At the r2SCAN+rVV10 shifted to the HSE06 gap level, Cs2OsCl2F4 [Fmmm, #69] shows a refractive index in the long-wavelength limit of 1.70, an electronic contribution to the dielectric constant of 2.89, a n(589 nm) of 1.73, a birefringence Δn at long wavelengths of 0.163, a birefringence Δn at 589 nm of 0.186 and an energy at which direct absorption first reaches 1 per micrometre of 3.32 eV.

At the r2SCAN+rVV10 level, RbBeI3 [C2/m, #12] shows an unsigned quadrupole coupling constant (QCC) of Be of 0.201 MHz and a Be NQR frequency ν_NQR (highest line) of 0.108 MHz.

According to r2SCAN, Mg3Zn3As4 [Cm, #8] has an average electron effective mass of 0.15 m₀.

According to HSE06, RbNbS6 [Cc, #9] has a calculated minimum vertical gap between the valence and conduction bands of 2.71 eV and a calculated band-gap energy (incl. SOC) of 2.63 eV.

According to r2SCAN, LaPt2Zn4 [P42/mnm, #136] has a ⟨V_Bader⟩(La) of 20.6 Å^3, a ⟨V_Bader⟩(Pt) of 23.9 Å^3 and a ⟨V_Bader⟩(Zn) of 13.6 Å^3.

At the r2SCAN level, HgGa2O4 [Fd-3m] shows a first-neighbor distance r(Ga–O) of 2.01 angstrom and a first-neighbor distance r(Hg–O) of 2.19 angstrom.

At the HSE06 level, RbInAl2Br8 [R-3, #148] shows a calculated energy gap of 4.4 eV.

According to r2SCAN+U, Ag3MnI2F6 [C2/m, #12] has a calculated energy gap of 0.0 eV.

At the r2SCAN level, CaSc2S4 [Fd-3m, #227] shows a valence-band separation E_v1 − E_v2 of 0.00 eV.

According to r2SCAN, iridium-193 Mössbauer spectra of YSc2Ir [Pnma, #62] has an Ir IS vs. Ir metal of 2.78 mm/s.

At the r2SCAN level, YMgHg2 [Fm-3m, #225] shows an Y 4d orbital occupancy per atom of 2.9, a barycentre of the filled part of the Y 4d band referenced to the Fermi energy of -2.34 eV, a Hg 5d orbital occupancy per atom of 9.9 and a barycentre of the filled part of the Hg 5d band referenced to the Fermi energy of -7.98 eV.

According to r2SCAN+rVV10, B1 magnesium telluride has an energy above the hull (EAH) of 36 meV/atom, a crystal binding energy relative to isolated atoms of 3.15 eV atom⁻¹, a density of 4.85 g/cm^3 and a formation enthalpy with spin-orbit coupling of -0.984 eV atom⁻¹. Experimentally, MgTe (phase not stated) has a cohesive energy of 2.86 eV per atom (heats of formation). Experimentally, MgTe (wurtzite, P63mc) has a density of 3.86 g/cm³ (calculated density) and a formation enthalpy of -209.2 kJ/mol (298 K).

At the r2SCAN+rVV10 level, Sn4GeTe4Se [R3m] shows an n-type DOS effective mass of 0.75 m₀, an effective density of states at the conduction band edge at 300 K of 1.6e+19 cm⁻³, an E_CB2 − E_CB1 of 0.26 eV, a hole eff. mass of 0.34 m₀, a m*_DOS,h of 0.58 m₀ and an effective density of states at the valence band edge at 300 K of 1.1e+19 cm⁻³.

At the r2SCAN level, EuTiN2 [Pmmn, #59] shows a local magnetic moment on Eu of 6.58 μ_B and a local magnetic moment on Ti of 0.07 μ_B.

According to r2SCAN, NaSmS2 [R-3m, #166] has a 11 component of the elastic stiffness tensor in Voigt notation of 109 GPa, a 12 component of the elastic stiffness tensor in Voigt notation of 28.9 GPa, a 13 component of the elastic stiffness tensor in Voigt notation of 23.6 GPa, a 33 component of the elastic stiffness tensor in Voigt notation of 64.8 GPa, a 44 component of the elastic stiffness tensor in Voigt notation of 25.4 GPa and a 14 component of the elastic stiffness tensor in Voigt notation of 3.3 GPa.

According to r2SCAN+rVV10, KIn2Br3 [I4/mmm, #139] has a ⟨V_Bader⟩(K) of 21.7 Å^3, a ⟨V_Bader⟩(In) of 31.8 Å^3 and a ⟨V_Bader⟩(Br) of 41.8 Å^3.

At the r2SCAN level, SmCu2Sn2 [P4/nmm] shows a lightness in the CIE L*a*b* color space of 79, an a* value of -2, a b* coordinate in CIELAB colour space of 1 and a CIELAB chroma C* of 2.

According to r2SCAN+U shifted to the HSE06 gap, CuCr2O4H [P-6m2, #187] has a refractive index perpendicular to the c axis at 589 nm of 2.37 and a n_c(589 nm) of 2.21.

At the r2SCAN+rVV10 level, La4InBiO [Cmcm, #63] shows an In 5p orbital occupancy per atom of 2.3, a barycentre of the filled part of the In 5p band referenced to the Fermi energy of -1.08 eV, a Bi 6s orbital occupancy per atom of 1.6, a barycentre of the filled part of the Bi 6s band referenced to the Fermi energy of -10.88 eV, a Bi 6p orbital occupancy per atom of 3.7 and a barycentre of the filled part of the Bi 6p band referenced to the Fermi energy of -2.45 eV.

According to r2SCAN+rVV10, CuSe3I [R-3m] has a ratio of bulk modulus to shear modulus of 1.79, a longitudinal acoustic velocity of 2.91 km/s, a transverse acoustic velocity of 1.65 km/s, a Debye velocity of 1.83 km/s, a θ_Debye of 182 K and a κ_L,min of 0.38 W/m-K.

According to HSE06, TlMgMnCl5 [C2/c, #15] has a maximum absolute local magnetic moment on Mn (atomic-sphere integration) of 4.35 μ_B.

At the r2SCAN+U level, Sr3LaTi4O12 [Amm2] shows a free-carrier plasma frequency of 2.15 eV, a √⟨v_F²⟩ of 3.82 ×10⁵ m/s, a resistivity–mean free path product (ρλ) of 41.3 ×10⁻¹⁶ Ω m², a lowest free-carrier plasma energy of 2.06 eV, an ω_p,max of 2.28 eV and a product of resistivity and electron mean free path along the most favourable axis of 38.2 ×10⁻¹⁶ Ω m².

At the r2SCAN level, MgCu2-type SrAl2 shows an average net Bader charge per Sr atom of 1.21 e and an average net Bader charge per Al atom of -0.60 e.

At the r2SCAN level, La2NiGe3 [Fmmm, #69] shows a 11 component of the elastic stiffness tensor in Voigt notation of 182 GPa, a 12 component of the elastic stiffness tensor in Voigt notation of 45.9 GPa, a 13 component of the elastic stiffness tensor in Voigt notation of 58.2 GPa, a 22 component of the elastic stiffness tensor in Voigt notation of 139 GPa, a 23 component of the elastic stiffness tensor in Voigt notation of 42.0 GPa and a 33 component of the elastic stiffness tensor in Voigt notation of 184 GPa.